First-principles data

tetragonal MgGeP2 [I-42d], +2.4% strain along the [001] axis, no transverse cell relaxation by r2SCAN+D3(BJ) → theoretical lowest direct band-gap energy E_dir 1.856 eV; vs measured: unstrained MgGeP2 (sphalerite, F-43m): band gap = 2.0 eV
trigonal ordered TiS1.25Te0.75 [P3m1], -1.2% axial strain in the [11-20] direction by DFT-LDA → average volume per atom 20.5 Å3/atom
tetragonal Ni2HfSi2 [I4/mmm], -1% axial strain in the [001] direction by DFT (r2SCAN) → electrical resistivity at 300 K 12.2 micro-ohm cm
orthorhombic AuIr2ScB2 [Cmmm] by hybrid DFT (HSE06) → N(E) within ~0.2 eV of EF 0.233 states/eV per atom
tetragonal GaBa3O4F [I4/mcm] by hybrid DFT (HSE06) → theoretical lowest direct band-gap energy E_dir 5.783 eV
CuPN2 [I-42d] by DFT (r2SCAN) → frequency of the lowest Γ-point optical mode (negative values denote imaginary frequencies) 121.0 cm⁻¹, κL along the c axis at 300 K 17.90 W m⁻¹ K⁻¹
AgCuAsO4 [I-4] by SevenNet-0 (machine-learned potential) → B0 44 GPa
AuSnSb [P3m1], at 6 GPa by DFT (PBEsol) (remark: without LO-TO splitting) → ω_max(Γ) 142 cm⁻¹
tetragonal SnAuCu [P4/nmm] by DFT (PBEsol) → E_form 0.01 eV/atom
YNi2Ga [R-3m] by DFT (r2SCAN) → E_form -0.54 eV/atom
SrRuP [P4/nmm] by DFT (PBEsol) → N(E) within ~0.2 eV of EF 0.587 states/eV per atom, modulus of rigidity (Hill average) 32.73 GPa, Young's modulus (Voigt–Reuss–Hill average) 78.63 GPa, C11 150.0 GPa, C12 48.02 GPa, C13 16.93 GPa
tetragonal NiLaSr2 [P4mm], lattice parameters set to Ca2LaNi values by DFT (PBEsol) → N(E) within ~0.2 eV of EF 0.884 states/eV per atom, mean Fermi velocity ⟨vF⟩ 2.551 10⁵ m/s, isotropically averaged Drude plasma energy 2.533 eV, basal-plane Drude plasma energy ħω_p 2.707 eV, intraband plasma energy for polarisation parallel to the c axis 2.143 eV, direction-averaged ρλ 21.57 10⁻¹⁶ Ω m²
orthorhombic TiO2 [Pmmn] by DFT-LDA (remark: doubtful: it includes the strain energy of another functional's geometry) → E_form -3.32 eV/atom; vs measured: TiO2 (phase not stated): formation enthalpy = -944.7 kJ/mol, or -3.264 eV/atom (298 K)
tetragonal NiAlP [I4/mmm] by DFT (r2SCAN) → density 4.926 g/cm3, average nearest-neighbour interatomic distance 2.384 Å, lattice parameter a 3.791 Å, unit cell dimension c 10.94 Å, mean Al-site bond distance (CN = 9) 2.560 Å
hexagonal Al3CoSc3Ge2 [P-62m], +0.5% biaxial strain parallel to (10-10) by DFT (r2SCAN) → average volume per atom 16.9 Å3/atom
KLi2Ag2NBr2 [R-3m] by PET-OMat-S (machine-learned potential) → C44 8.25 GPa, ω_max(Γ) of the simulation cell 624.7 cm⁻¹, Poisson's ratio (Hill) 0.396, isotropic aggregate VP 3.067 km/s, transverse acoustic velocity vT in polycrystalline form 1.273 km/s, elastic Debye temperature θD 155.8 K
orthorhombic ordered Sn0.5Ge0.5O2 [Cmmm] by DFT (r2SCAN) → E_form -1.79 eV/atom
monoclinic AuKCsP [P2_1/m] by PBEsol+D3(BJ) → hole conductivity effective mass (directional harmonic mean) 1.296 m0
K2LaTlI6 [R3] by DFT (PBEsol) → hole conductivity effective mass (directional harmonic mean) 1.527 m0, modulus of rigidity (Hill average) 2.90 GPa, Young's modulus (Voigt–Reuss–Hill average) 8.03 GPa, C11 17.64 GPa, C12 12.51 GPa, C13 9.79 GPa
cubic Ru2TaMg [Fm-3m] by DFT (PBEsol) → C44 98.96 GPa, Poisson's ratio (Hill) 0.304, isotropic aggregate VP 5.530 km/s, transverse acoustic velocity vT in polycrystalline form 2.936 km/s, elastic Debye temperature θD 397.3 K
cubic ordered LaIn0.5Ga0.5 [Fm-3m] by WC (remark: doubtful: it includes the strain energy of another functional's geometry) → E_form -0.51 eV/atom
YSc2In3S6 [C2/m] by r2SCAN+SOC → E_form -1.56 eV/atom
hexagonal NiSr [P6_3/mmc] by hybrid DFT (HSE06) → E_form 0.08 eV/atom
trigonal MgSn5S4Te2 [P3m1], lattice parameters set to Cd5MgS4Te2 values by MACE-MPA-0 (machine-learned potential) → frequency of the lowest Γ-point optical mode (negative values denote imaginary frequencies) -25.58 cm⁻¹